Crystal	Theory	Remark	Reaction energy (each species adsorbed separately) [eV]
CH₂CCH₂* + O* → CH₂CCH* + OH* on Ru(101̄1)	RPBE//rev-vdW-DF2	not checked against measurements	0.12